Calculated properties

| Compound | Symmetry | System | Functional | Remark | Result |
|---|---|---|---|---|---|
| GaN | F-43m | extrinsic stacking fault on (111), repeated every 49 Å | TASK on r2SCAN geometries | not checked against measurements; a shift away from the gap comes only from the repetition | calculated decrease in band gap 0.024 eV; ΔE_VBM (E_VBM minus that of the perfect crystal) 0.037 eV; E_CBM − E_CBM(perfect crystal) 0.012 eV |
| GaP | F-43m | coherent twin boundary on (111), a rotation twin, under 3% tensile strain along the plane's normal, counting the work against that constant stress, repeated every 36 Å | DFT-r2SCAN | not checked against measurements | calculated decrease in band gap 0.015 eV; ΔE_VBM (E_VBM minus that of the perfect crystal) 0.010 eV; E_CBM − E_CBM(perfect crystal) -0.005 eV |
| AlP | F-43m | extrinsic stacking fault on (111), repeated every 51 Å | TASK on r2SCAN geometries | not checked against measurements; a shift away from the gap comes only from the repetition | calculated decrease in band gap -0.016 eV; ΔE_VBM (E_VBM minus that of the perfect crystal) 0.021 eV; E_CBM − E_CBM(perfect crystal) 0.038 eV |
| BAs | F-43m | antiphase boundary on (110), after sliding sideways from the ideal structure, under 2% compressive biaxial strain in the plane, repeated every 30 Å | TASK on r2SCAN geometries | not checked against measurements | calculated decrease in band gap 0.101 eV; ΔE_VBM (E_VBM minus that of the perfect crystal) 0.026 eV; E_CBM − E_CBM(perfect crystal) -0.074 eV |
| ZnSe | F-43m | (110) antiphase boundary, after lateral rigid-body translation from the ideal structure, 2% in-plane biaxial tensile strain, fault spacing 30 Å | HSE06 on r2SCAN geometries | not checked against measurements | calculated decrease in band gap 1.009 eV; ΔE_VBM (E_VBM minus that of the perfect crystal) 0.801 eV; E_CBM − E_CBM(perfect crystal) -0.208 eV; calculated Eg without the fault 2.164 eV |
| ZnTe | F-43m | coherent twin interface on the (111) plane, rotation twin, +2% biaxial in-plane strain (tension positive), recurring with a period of 35 Å | HSE06 on r2SCAN geometries | not checked against measurements; a shift away from the gap comes only from the repetition | calculated decrease in band gap -0.012 eV; ΔE_VBM (E_VBM minus that of the perfect crystal) -0.006 eV; E_CBM − E_CBM(perfect crystal) 0.006 eV |
| InAs | P63mc | extrinsic stacking fault on (0001), repeated every 53 Å | HSE06 on r2SCAN geometries | a shift away from the gap comes only from the repetition | calculated decrease in band gap 0.012 eV; ΔE_VBM (E_VBM minus that of the perfect crystal) -0.007 eV; E_CBM − E_CBM(perfect crystal) -0.019 eV |
| InN | P63mc | extrinsic SF on (0001), with a periodicity of 54 Å | DFT-r2SCAN | not checked against measurements | calculated decrease in band gap 0.080 eV; ΔE_VBM (E_VBM minus that of the perfect crystal) 0.064 eV; E_CBM − E_CBM(perfect crystal) -0.016 eV |
| AlN | P63mc | I1 stacking fault on (0001), under 3% compressive strain along the plane's normal, counting the work against that constant stress, repeated every 51 Å | HSE06 on r2SCAN geometries | not checked against measurements | calculated decrease in band gap 0.239 eV; ΔE_VBM (E_VBM minus that of the perfect crystal) 0.027 eV; E_CBM − E_CBM(perfect crystal) -0.211 eV; calculated Eg without the fault 5.702 eV |
| SiC | P63mc | (6,2) DSSF on (0001), polytype 4H, Zhdanov numbers along the outward normal of the Si face, one fault per 50 Å | TASK on r2SCAN geometries | not checked against measurements | calculated decrease in band gap 0.742 eV; ΔE_VBM (E_VBM minus that of the perfect crystal) 0.049 eV; E_CBM − E_CBM(perfect crystal) -0.694 eV |
| CdTe | F-43m | coherent twin interface on the (111) plane, rotational twin, periodic array with a spacing of 34 Å | DFT-r2SCAN | not checked against measurements; a shift away from the gap comes only from the repetition | calculated decrease in band gap -0.004 eV; ΔE_VBM (E_VBM minus that of the perfect crystal) 0.002 eV; E_CBM − E_CBM(perfect crystal) 0.006 eV |
| ZnS | F-43m | ISF lying in the (111) plane, 3% out-of-plane tensile strain, with work against the resulting constant stress counted in the energy, periodic array with 45 Å spacing | TASK on r2SCAN geometries | not checked against measurements; a shift away from the gap comes only from the repetition | calculated decrease in band gap -0.006 eV; ΔE_VBM (E_VBM minus that of the perfect crystal) 0.003 eV; E_CBM − E_CBM(perfect crystal) 0.010 eV |
| InSb | F-43m | ISF lying in the (111) plane, with a periodicity of 53 Å | HSE06 on r2SCAN geometries | the cell has little or no gap; a shift away from the gap comes only from the repetition | calculated decrease in band gap -0.006 eV; ΔE_VBM (E_VBM minus that of the perfect crystal) 0.003 eV; E_CBM − E_CBM(perfect crystal) 0.010 eV |
| BN | P63mc | extrinsic SF on (0001), with a periodicity of 53 Å | DFT-r2SCAN | not checked against measurements | calculated decrease in band gap 0.246 eV; ΔE_VBM (E_VBM minus that of the perfect crystal) 0.005 eV; E_CBM − E_CBM(perfect crystal) -0.241 eV |
| GaSb | F-43m | ISF lying in the (111) plane, εxx = εyy = +2% with x and y in the plane, one per 49 Å in a periodic cell | HSE06 on r2SCAN geometries | not checked against measurements; the cell has little or no gap; a shift away from the gap comes only from the repetition | calculated decrease in band gap -0.008 eV; ΔE_VBM (E_VBM minus that of the perfect crystal) -0.002 eV; E_CBM − E_CBM(perfect crystal) 0.006 eV |
| GaAs | F-43m | coherent twin interface on the (111) plane, rotational twin, periodic array with a spacing of 36 Å | TASK on r2SCAN geometries | not checked against measurements; a shift away from the gap comes only from the repetition | calculated decrease in band gap 0.002 eV; ΔE_VBM (E_VBM minus that of the perfect crystal) 0.010 eV; E_CBM − E_CBM(perfect crystal) 0.008 eV |